Relaxed structures from a DFT study of an N vacancy near the interface of amorphous Al2O3 on amorphous Si3N4

They can include metastable forms and reference structures, such as a clean host or a free molecule. Learned potentials proposed many of the starting structures, and made any amorphous part.

A periodic cell (Al52N71O78Si54, charge +2, net moment 1 μB), relaxed in r2SCAN:
255
Lattice="11 0 0 0 11 0 0 0 22.616" pbc="T T T"
Si 5.903 1.126 0.226
Si 0.857 6.173 0.168
N 6.711 2.653 0.28
O 0.117 4.703 0.273
N 4.514 4.784 0.259
N 10.662 1.892 0.446
N 0.097 10.229 0.461
O 0.002 7.506 0.579
Si 10.118 8.869 0.707
Al 2.002 9.863 0.727
N 2.286 3.177 0.772
Si 5.994 4.193 0.772
Al 8.85 2.623 0.919
Si 3.205 1.72 1.058
N 2.19 6 1.186
N 1.994 0.592 1.294
Si 3.135 4.582 1.273
N 6.753 9.077 1.294
Si 3.282 7.287 1.402
Si 0.343 0.643 1.525
N 8.741 6.067 1.645
O 6.14 0.523 1.81
N 2.46 8.658 2.013
Si 7.519 10.478 1.99
N 9.355 9.079 2.218
N 6.418 4.664 2.345
N 4.649 6.969 2.412
N 4.103 1.857 2.521
Si 5.811 8.287 2.505
Si 8.642 7.49 2.632
N 8.84 3.198 2.67
Si 8.128 4.78 2.669
N 3.67 4.455 2.96
N 10.947 0.312 3.148
N 4.815 9.571 3.091
Si 4.74 0.344 3.159
Si 5.072 5.433 3.185
N 7.079 7.487 3.346
Si 3.167 9.238 3.458
Si 9.7 10.158 3.604
N 8.086 10.827 3.601
Si 3.394 2.925 3.716
N 2.923 10.952 3.893
N 1.706 2.499 3.951
N 9.567 7.269 3.995
Si 1.364 0.84 4.073
N 0.372 4.925 4.086
Si 8.872 3.143 4.443
N 8.426 5.021 4.426
N 5.613 0.73 4.538
Si 10.194 5.862 4.657
Si 7.193 6.437 4.723
N 5.675 5.631 4.791
Si 7.218 0.479 4.975
Si 0.722 3.58 4.964
N 2.746 8.78 5.096
N 10.042 9.529 5.152
N 7.675 2.232 5.266
N 4.037 2.798 5.341
N 10.244 2.805 5.475
Si 9.345 7.99 5.58
Si 2.764 10.467 5.624
N 1.206 0.212 5.668
Si 4.913 1.413 5.915
N 7.643 7.487 5.973
N 10.271 6.696 6.186
N 7.223 10.326 6.31
Si 5.19 5.536 6.434
Si 10.893 10.43 6.361
N 1.499 3.724 6.501
Si 2.939 7.811 6.473
N 3.849 0.286 6.621
Si 3.17 3.45 6.694
N 4.633 7.253 6.696
Si 7.19 2.937 6.809
N 9.749 0.525 7.021
N 3.776 4.966 7.053
Si 7.185 8.678 7.076
N 6.076 1.657 7.177
Si 10.046 2.185 7.173
N 1.836 6.723 7.23
N 6.285 4.403 7.258
Si 8.375 10.708 7.529
Si 0.156 6.499 7.57
N 8.798 9.007 7.639
N 0.446 9.431 7.619
N 8.635 2.908 7.81
N 3.177 8.993 7.797
N 3.507 2.53 8.116
Si 0.875 3.926 8.139
Si 3.538 0.839 8.226
Si 4.554 8.014 8.224
Si 2.926 5.84 8.259
N 0.262 2.377 8.466
N 10.686 5.068 8.465
N 6.183 8.441 8.544
Si 10.158 8.863 8.618
Si 1.826 9.652 8.629
N 2.053 0.322 8.808
Si 6.277 1.131 8.83
N 7.625 0.056 9.032
Si 6.048 4.087 9.047
N 10.664 7.365 8.959
N 2.146 4.591 9.074
N 4.781 0.495 9.376
N 3.815 6.901 9.375
Si 8.308 3.274 9.48
N 6.719 2.571 9.57
Si 3.269 3.428 9.598
N 7.516 4.841 9.579
Si 1.188 1.531 9.683
N 4.668 4.321 10.002
Si 10.584 6.038 9.956
N 9.914 9.795 9.97
Si 6.19 8.454 10.291
N 1.605 9.147 10.259
Si 8.386 10.345 10.435
N 2.346 2.441 10.627
Al 3.068 8.123 10.705
N 9.367 3.098 10.818
O 6.292 6.765 10.843
N 4.696 9.118 10.835
Si 7.67 5.769 10.906
O 9.224 6.208 10.934
Si 4.587 10.862 10.95
N 0.275 0.836 10.974
Si 0.3 10.045 10.958
Al 4.578 5.806 11.065
O 0.731 5.929 11.059
N 7.47 9.069 11.2
Si 9.846 1.618 11.564
N 8.649 0.46 11.663
O 3.256 0.106 11.948
O 3.442 6.912 11.952
N 5.675 0.455 12.129
Al 2.643 1.765 12.319
Al 9.226 4.032 12.425
O 7.662 5.001 12.441
O 10.987 9.586 12.431
O 4.969 5.155 12.8
Al 0.94 5.815 12.765
Al 7.352 0.328 12.889
Al 7.282 8.483 12.982
O 3.975 2.775 13.085
O 9.821 2.349 13.188
O 10.555 4.742 13.271
Al 5.35 1.786 13.434
O 1.978 4.452 13.353
Al 4.71 10.275 13.402
Al 4.28 7.294 13.491
O 6.139 7.259 13.48
O 1.421 1.717 13.715
O 1.159 7.207 13.707
Al 9.923 9.736 13.716
Al 6.478 5.505 13.816
O 8.864 8.28 13.799
O 7.085 1.806 13.922
Al 0.612 3.379 13.916
Al 3.672 4.409 13.933
O 3.903 8.896 13.943
O 6.599 9.871 13.907
O 8.732 10.925 14.25
O 4.497 0.619 14.51
Al 8.795 1.73 14.833
O 3.81 6.172 14.773
O 0.259 9.871 14.902
Al 0.985 0.543 15.045
Al 0.877 8.21 15.012
O 7.849 5.98 15.086
O 5.94 4.288 15.166
Al 8.811 7.427 15.388
O 8.735 3.439 15.503
Al 7.444 10.278 15.559
O 10.492 1.268 15.716
O 0.534 3.588 15.699
O 3.377 3.678 15.664
O 10.522 7.394 15.953
O 2.321 0.14 16.115
Al 4.235 0.277 16.219
Al 7.448 4.581 16.182
Al 3.094 6.769 16.231
O 2.182 8.28 16.204
O 8.097 8.781 16.326
O 8.148 0.88 16.431
Al 4.933 3.469 16.511
O 6.018 10.681 16.508
O 1.758 5.681 16.616
Al 10.05 3.592 16.657
Al 1.964 3.926 16.692
O 4.869 1.77 16.928
Al 0.174 6.306 17.185
Al 6.614 1.33 17.311
Al 2.309 9.72 17.261
Al 9.893 0.815 17.351
O 6.808 3.208 17.377
O 9.776 5.206 17.383
O 6.808 5.687 17.575
O 4.151 6.829 17.638
O 3.949 10.127 17.619
O 9.586 2.494 17.976
O 4.531 4.172 18.113
O 9.519 10.207 18.093
Al 5.84 6.98 18.216
Al 8.188 8.952 18.189
O 1.505 3.414 18.331
O 6.364 8.611 18.315
O 0.466 0.797 18.376
O 1.317 9.255 18.602
Al 5.426 10.121 18.595
Al 6.294 4.349 18.758
O 0.807 6.435 18.819
O 8.982 7.474 18.808
O 6.72 0.412 18.87
Al 9.181 5.769 19.317
Al 3.645 6.189 19.256
Al 10.963 10.272 19.272
Al 1.476 1.898 19.416
Al 9.217 3.159 19.532
O 7.905 4.465 19.613
O 3.269 1.785 19.729
Al 4.008 3.369 19.663
O 10.336 4.48 19.787
O 5.36 6.112 19.817
Al 1.086 4.807 19.919
Al 1.269 7.818 19.862
O 2.929 4.785 20.013
O 3.083 7.693 19.986
O 5.694 3.41 20.218
O 7.953 9.443 20.153
O 4.564 10.161 20.171
Al 7.922 0.3 20.284
O 8.15 2.093 20.418
O 10.865 8.788 20.434
O 9.787 0.237 20.475
Al 9.212 8.184 20.577
O 1.423 0.515 20.72
Al 3.359 0.328 20.947
O 1.001 3.104 20.93
O 9.059 6.469 21.046
Al 4.105 8.679 21.146
Al 7.226 3.432 21.203
O 1.104 6.314 21.182
O 5.891 8.047 21.411
Al 10.955 0.49 21.69
Al 5.292 6.301 21.801
O 6.846 0.083 21.871
O 2.882 9.748 21.872
Al 7.057 9.197 22.069
O 8.806 3.843 22.236
O 6.808 5.254 22.206
O 8.858 8.738 22.291
N 4.264 1.154 22.433
Al 8.649 5.583 22.494
O 3.915 7.425 22.491
Si 0.78 3.233 22.574

A periodic cell (Al52N71O78Si54, charge +1), relaxed in r2SCAN:
255
Lattice="11 0 0 0 11 0 0 0 22.616" pbc="T T T"
Si 5.838 1.136 0.193
O 0.091 4.727 0.241
Si 0.87 6.184 0.152
N 6.615 2.655 0.256
N 4.516 4.817 0.26
N 10.691 1.889 0.433
N 0.107 10.231 0.445
O 0.02 7.516 0.526
Si 10.132 8.873 0.71
Al 1.998 9.872 0.733
N 2.269 3.205 0.777
Si 5.988 4.197 0.766
Al 8.752 2.369 0.971
Si 3.172 1.738 1.063
N 2.193 6.019 1.183
N 1.988 0.593 1.319
Si 3.137 4.603 1.272
N 6.833 9.215 1.332
Si 3.301 7.304 1.399
Si 0.33 0.642 1.519
N 8.775 6.039 1.655
O 6.059 0.581 1.802
Si 7.611 10.754 1.89
N 2.472 8.668 2.013
N 9.469 9.015 2.248
N 6.429 4.665 2.337
N 4.695 7.011 2.382
N 4.078 1.886 2.52
Si 5.87 8.367 2.487
Si 8.674 7.484 2.622
N 8.826 3.156 2.68
Si 8.147 4.745 2.66
N 3.678 4.489 2.96
N 10.944 0.312 3.145
Si 4.77 0.376 3.122
N 4.823 9.6 3.087
Si 5.094 5.468 3.164
N 7.101 7.505 3.321
Si 3.183 9.26 3.449
Si 9.693 10.145 3.589
N 8.093 10.831 3.6
Si 3.39 2.952 3.712
N 2.916 10.966 3.888
N 1.705 2.51 3.958
N 9.527 7.23 4.028
Si 1.357 0.845 4.057
N 0.378 4.933 4.109
Si 8.865 3.116 4.44
N 8.43 4.991 4.432
N 5.62 0.747 4.527
Si 10.172 5.833 4.682
Si 7.221 6.453 4.697
N 5.69 5.656 4.779
Si 7.226 0.459 4.957
Si 0.721 3.578 4.969
N 2.757 8.795 5.095
N 10.037 9.52 5.152
N 7.679 2.214 5.284
N 4.039 2.809 5.338
N 10.245 2.8 5.482
Si 9.343 7.983 5.581
Si 2.76 10.487 5.604
N 1.198 0.221 5.663
Si 4.917 1.419 5.901
N 7.638 7.49 5.974
N 10.26 6.688 6.207
N 7.214 10.327 6.318
Si 10.89 10.427 6.349
Si 5.202 5.545 6.417
N 1.502 3.729 6.508
Si 2.946 7.826 6.47
N 3.847 0.295 6.613
Si 3.175 3.457 6.69
N 4.635 7.259 6.697
Si 7.192 2.932 6.806
N 9.75 0.52 7.029
N 3.787 4.973 7.047
Si 7.185 8.681 7.072
N 6.066 1.665 7.183
Si 10.046 2.181 7.17
N 1.841 6.734 7.231
N 6.29 4.406 7.254
Si 8.37 10.709 7.529
Si 0.162 6.506 7.577
N 0.448 9.433 7.617
N 8.79 9.009 7.656
N 8.636 2.905 7.815
N 3.184 8.996 7.807
N 3.506 2.537 8.117
Si 0.88 3.929 8.139
Si 3.539 0.844 8.217
Si 4.558 8.015 8.224
Si 2.934 5.845 8.251
N 0.263 2.381 8.469
N 10.694 5.073 8.475
N 6.184 8.443 8.548
Si 10.159 8.868 8.616
Si 1.829 9.658 8.625
N 2.056 0.327 8.807
Si 6.276 1.136 8.827
N 7.624 0.063 9.036
Si 6.05 4.09 9.038
N 10.671 7.373 8.969
N 2.153 4.6 9.073
N 4.78 0.497 9.372
N 3.821 6.902 9.378
Si 8.308 3.273 9.479
N 6.718 2.575 9.573
Si 3.273 3.434 9.595
N 7.519 4.843 9.578
Si 1.192 1.537 9.679
N 4.674 4.323 10.003
Si 10.588 6.042 9.959
N 9.92 9.802 9.97
Si 6.195 8.458 10.29
N 1.611 9.154 10.26
Si 8.39 10.349 10.431
N 2.348 2.448 10.627
Al 3.072 8.127 10.701
N 9.366 3.099 10.82
O 6.296 6.768 10.847
N 4.703 9.121 10.843
Si 7.672 5.768 10.905
O 9.226 6.204 10.94
Si 4.59 10.866 10.944
N 0.281 0.841 10.976
Si 0.306 10.05 10.956
Al 4.577 5.813 11.056
O 0.733 5.932 11.066
N 7.478 9.069 11.198
Si 9.851 1.62 11.562
N 8.654 0.462 11.662
O 3.26 0.109 11.942
O 3.442 6.916 11.951
N 5.68 0.458 12.122
Al 2.647 1.767 12.315
Al 9.228 4.032 12.424
O 7.662 4.998 12.442
O 10.992 9.59 12.43
O 4.967 5.165 12.802
Al 0.941 5.815 12.77
Al 7.356 0.324 12.885
Al 7.29 8.478 12.978
O 3.981 2.778 13.081
O 9.829 2.349 13.188
O 10.556 4.741 13.272
Al 5.353 1.782 13.43
O 1.98 4.451 13.354
Al 4.716 10.269 13.39
Al 4.287 7.287 13.489
O 6.148 7.257 13.483
O 1.426 1.714 13.713
O 1.154 7.207 13.712
Al 9.93 9.729 13.717
Al 6.482 5.502 13.818
O 8.869 8.274 13.803
O 7.088 1.801 13.921
Al 0.612 3.374 13.914
Al 3.675 4.41 13.934
O 3.912 8.891 13.939
O 6.606 9.867 13.895
O 8.738 10.918 14.246
O 4.488 0.615 14.493
Al 8.799 1.722 14.835
O 3.81 6.173 14.777
O 0.264 9.866 14.902
Al 0.989 0.54 15.046
Al 0.879 8.205 15.024
O 7.854 5.974 15.086
O 5.947 4.284 15.161
Al 8.81 7.424 15.397
O 8.741 3.43 15.5
Al 7.453 10.267 15.556
O 10.495 1.263 15.713
O 0.539 3.579 15.694
O 3.38 3.679 15.661
O 10.522 7.391 15.958
O 2.326 0.135 16.109
Al 4.242 0.267 16.205
Al 7.458 4.574 16.185
Al 3.097 6.764 16.24
O 2.188 8.279 16.207
O 8.096 8.773 16.332
O 8.154 0.869 16.428
Al 4.939 3.464 16.508
O 6.018 10.683 16.47
O 1.754 5.68 16.609
Al 10.056 3.577 16.66
Al 1.966 3.925 16.689
O 4.869 1.764 16.91
Al 0.166 6.292 17.186
Al 6.612 1.314 17.298
Al 2.313 9.721 17.266
Al 9.898 0.804 17.352
O 6.812 3.194 17.369
O 9.774 5.191 17.37
O 6.804 5.673 17.572
O 4.154 6.816 17.645
O 3.96 10.118 17.604
O 9.583 2.482 17.976
O 4.539 4.16 18.107
O 9.534 10.191 18.077
Al 5.846 6.97 18.224
Al 8.189 8.95 18.215
O 1.493 3.412 18.32
O 6.357 8.606 18.311
O 0.47 0.791 18.363
O 1.324 9.257 18.605
Al 5.414 10.106 18.611
O 6.708 0.391 18.85
Al 6.301 4.33 18.758
O 0.794 6.431 18.814
O 8.956 7.448 18.826
Al 9.181 5.756 19.35
Al 3.654 6.194 19.275
Al 10.962 10.271 19.279
Al 1.466 1.899 19.414
Al 9.205 3.141 19.536
O 7.906 4.457 19.615
O 3.258 1.779 19.709
Al 4.008 3.359 19.658
O 10.335 4.459 19.784
O 5.368 6.126 19.828
Al 1.087 4.798 19.922
Al 1.266 7.812 19.86
O 2.932 4.778 19.993
O 3.083 7.7 19.979
O 7.973 9.441 20.125
O 5.691 3.405 20.209
O 4.535 10.157 20.163
Al 7.9 0.291 20.285
O 8.114 2.08 20.392
O 10.854 8.774 20.417
O 9.78 0.248 20.461
Al 9.204 8.163 20.6
O 1.403 0.51 20.704
Al 3.323 0.323 20.943
O 1.01 3.112 20.929
O 9.084 6.434 21.077
Al 7.216 3.412 21.228
O 1.127 6.303 21.163
Al 4.101 8.683 21.155
O 5.91 8.066 21.447
Al 10.937 0.501 21.694
O 6.758 0.082 21.815
Al 5.322 6.315 21.823
O 2.863 9.743 21.868
Al 7.061 9.223 22.131
O 6.833 5.236 22.204
O 8.78 3.724 22.298
O 8.865 8.747 22.289
N 4.2 1.161 22.416
Al 8.726 5.481 22.52
O 3.91 7.431 22.476
Si 0.757 3.238 22.579

A periodic cell (Al52N71O78Si54, net moment 1 μB), relaxed in r2SCAN:
255
Lattice="11 0 0 0 11 0 0 0 22.616" pbc="T T T"
N 6.52 2.637 0.203
O 0.126 4.698 0.246
Si 0.866 6.174 0.168
N 4.508 4.841 0.262
N 10.714 1.898 0.419
N 0.075 10.226 0.44
O 10.994 7.508 0.506
Si 10.098 8.871 0.714
Al 1.969 9.852 0.729
N 2.318 3.158 0.792
Si 5.965 4.167 0.75
Al 8.791 2.371 0.983
Si 3.212 1.657 1.084
O 8.348 0.659 1.157
N 2.189 6.005 1.204
N 1.969 0.569 1.313
Si 3.144 4.582 1.28
Si 3.29 7.301 1.428
N 6.745 9.311 1.409
Si 0.312 0.636 1.518
N 8.772 6.039 1.662
N 2.473 8.675 2.02
Si 7.247 10.871 2.092
N 6.429 4.647 2.323
N 9.474 8.979 2.259
N 4.679 6.995 2.408
N 4.166 1.787 2.522
Si 5.817 8.372 2.539
Si 8.672 7.479 2.635
N 8.837 3.167 2.689
Si 8.142 4.739 2.662
Si 5.157 0.396 3.003
N 3.702 4.424 2.955
N 10.874 0.339 3.139
N 4.796 9.625 3.132
Si 5.096 5.439 3.164
N 7.087 7.503 3.314
Si 3.141 9.352 3.457
Si 9.652 10.141 3.573
Si 3.414 2.868 3.703
N 8.069 10.811 3.67
N 1.7 2.506 3.947
N 2.718 10.953 3.905
Si 1.267 0.854 4.084
N 0.371 4.945 4.123
N 9.488 7.209 4.055
Si 8.862 3.112 4.445
N 8.418 4.98 4.444
N 5.634 0.722 4.592
Si 10.154 5.822 4.704
Si 7.224 6.454 4.695
N 5.693 5.647 4.781
Si 7.235 0.448 5.033
Si 0.728 3.579 4.96
N 2.729 8.82 5.122
N 10.022 9.517 5.156
N 7.685 2.215 5.309
N 4.036 2.785 5.343
N 10.248 2.796 5.484
Si 9.334 7.982 5.588
Si 2.666 10.525 5.59
N 1.119 0.304 5.734
Si 4.888 1.386 5.919
N 7.627 7.49 5.983
N 10.249 6.689 6.225
Si 5.197 5.543 6.415
N 7.191 10.31 6.38
Si 10.851 10.43 6.369
N 1.501 3.728 6.505
Si 2.946 7.851 6.479
N 3.79 0.285 6.619
Si 3.171 3.447 6.683
N 4.631 7.255 6.71
Si 7.177 2.926 6.817
N 3.782 4.965 7.041
N 9.708 0.514 7.061
Si 7.178 8.666 7.096
N 6.048 1.657 7.2
Si 10.034 2.174 7.169
N 1.843 6.742 7.237
N 6.28 4.402 7.264
Si 0.166 6.511 7.584
N 0.435 9.434 7.632
Si 8.349 10.691 7.579
N 8.775 8.995 7.699
N 8.627 2.905 7.823
N 3.186 8.984 7.851
N 3.491 2.533 8.121
Si 0.876 3.925 8.131
Si 3.517 0.839 8.219
Si 2.931 5.841 8.243
Si 4.554 8.001 8.24
N 0.253 2.381 8.47
N 10.693 5.071 8.475
N 6.18 8.424 8.569
Si 10.157 8.86 8.637
Si 1.822 9.654 8.636
N 2.043 0.322 8.83
Si 6.261 1.135 8.842
Si 6.041 4.086 9.043
N 10.68 7.368 8.986
N 7.604 0.059 9.078
N 2.147 4.599 9.069
N 4.762 0.495 9.377
N 3.821 6.882 9.392
Si 8.3 3.27 9.483
N 6.709 2.573 9.586
Si 3.263 3.432 9.594
N 7.51 4.841 9.583
Si 1.181 1.54 9.682
N 4.666 4.313 10.01
Si 10.591 6.03 9.961
N 9.917 9.793 9.993
Si 6.193 8.451 10.303
N 1.606 9.152 10.274
Si 8.387 10.341 10.452
N 2.336 2.454 10.63
Al 3.068 8.123 10.7
N 9.359 3.096 10.824
Si 7.667 5.763 10.909
O 9.227 6.186 10.946
O 6.293 6.762 10.859
N 4.701 9.115 10.857
Si 4.583 10.861 10.944
N 0.274 0.844 10.98
Al 4.565 5.812 11.049
Si 0.307 10.054 10.967
O 0.733 5.922 11.072
N 7.479 9.056 11.21
Si 9.847 1.619 11.567
N 8.658 0.456 11.678
O 3.257 0.109 11.942
O 3.435 6.916 11.956
N 5.68 0.456 12.117
Al 2.65 1.768 12.31
Al 9.231 4.036 12.423
O 7.659 4.992 12.444
O 0.008 9.604 12.446
O 4.965 5.174 12.8
Al 0.943 5.819 12.774
Al 7.352 0.322 12.888
Al 7.298 8.473 12.985
O 3.986 2.785 13.068
O 9.834 2.351 13.188
O 1.982 4.453 13.348
O 10.559 4.742 13.274
Al 5.352 1.783 13.421
Al 4.722 10.266 13.388
Al 4.292 7.284 13.487
O 6.153 7.256 13.492
O 1.435 1.714 13.708
O 1.149 7.211 13.717
Al 9.937 9.731 13.725
Al 6.486 5.501 13.816
O 8.882 8.271 13.799
O 7.088 1.8 13.919
Al 0.616 3.371 13.907
Al 3.675 4.414 13.927
O 3.92 8.889 13.941
O 6.613 9.865 13.887
O 8.743 10.918 14.248
O 4.476 0.621 14.476
Al 8.806 1.723 14.834
O 3.807 6.176 14.775
O 0.269 9.868 14.911
Al 1.004 0.54 15.043
Al 0.883 8.208 15.034
O 5.958 4.287 15.148
O 7.87 5.971 15.073
Al 8.824 7.419 15.393
O 8.752 3.43 15.49
Al 7.469 10.271 15.549
O 3.386 3.683 15.645
O 10.509 1.272 15.694
O 0.555 3.583 15.682
O 10.53 7.391 15.964
O 2.341 0.133 16.104
Al 4.257 0.273 16.194
Al 7.471 4.576 16.177
Al 3.1 6.773 16.239
O 2.196 8.29 16.21
O 8.107 8.773 16.314
O 8.172 0.873 16.425
O 6.027 10.712 16.412
Al 4.947 3.472 16.493
Al 10.074 3.573 16.648
O 1.757 5.69 16.61
Al 1.977 3.935 16.682
O 4.873 1.775 16.898
Al 0.168 6.296 17.202
Al 9.928 0.8 17.336
Al 6.617 1.315 17.278
Al 2.336 9.729 17.275
O 6.817 3.205 17.355
O 9.791 5.178 17.359
O 6.805 5.691 17.543
O 4.162 6.833 17.633
O 3.988 10.128 17.596
O 9.604 2.478 17.96
O 9.602 10.174 18.015
O 4.536 4.18 18.076
Al 5.856 6.992 18.207
Al 8.235 8.943 18.194
O 0.501 0.796 18.334
O 1.5 3.416 18.303
O 6.37 8.622 18.278
O 1.366 9.265 18.627
Al 5.42 10.1 18.64
Al 6.31 4.367 18.733
O 6.715 0.383 18.815
O 0.798 6.435 18.828
O 8.986 7.417 18.789
Al 3.677 6.195 19.264
Al 10.987 10.276 19.272
Al 1.466 1.913 19.399
Al 9.204 5.753 19.36
Al 9.213 3.14 19.515
Al 4.01 3.359 19.625
O 7.923 4.463 19.591
O 3.252 1.775 19.688
O 10.351 4.448 19.788
O 5.389 6.171 19.81
Al 1.102 4.806 19.943
Al 1.279 7.813 19.885
O 2.944 4.782 19.973
O 3.093 7.679 19.988
O 8.059 9.435 19.995
Al 7.933 0.263 20.239
O 5.684 3.515 20.186
O 4.499 10.132 20.163
O 9.797 0.262 20.421
O 8.124 2.084 20.372
O 10.853 8.771 20.409
Al 9.196 8.168 20.587
O 1.371 0.506 20.677
Al 3.238 0.273 20.917
O 1.053 3.117 20.926
O 9.084 6.435 21.076
Al 7.221 3.43 21.214
O 1.137 6.298 21.178
Al 4.084 8.671 21.176
O 5.923 8.087 21.489
Al 10.915 0.503 21.695
O 6.811 10.989 21.706
Al 5.324 6.328 21.847
O 2.766 9.682 21.821
Si 5.742 1.329 21.978
O 6.826 5.253 22.202
Al 7.031 9.248 22.247
O 8.752 3.731 22.322
O 8.82 8.751 22.284
N 4.137 1.033 22.401
Al 8.69 5.494 22.525
O 3.912 7.437 22.504
Si 0.807 3.214 22.585
